Computed values

| crystal | case | theory | remark | minimum Cu–Cu bond length [Å] | longest Cu–Cu bond length [Å] | length of the Cu-Cl bond to the adsorbed species [Å] |
|---|---|---|---|---|---|---|
| bare Cu(111) | surface Cu atom (bonded to 9 Cu, and to Cl of the adsorbate; level with the adsorbate-free surface's top heavy atom; one of 6 alike) beside the adsorbed product of the step WCl4* → WCl3* + Cl* (earlier: WCl5 dissociates at its bond to Cl), coverage 1.14 per nm² | r2SCAN+rVV10 | the product may have lower forms | 2.48 | 2.60 | 2.39 |